Calculated properties

compound  symmetry  functional  lattice constant a [Å]  lattice constant c [Å]
BaCa₂S₃  P3̄m1  GGA-PBEsol  4.151  10.23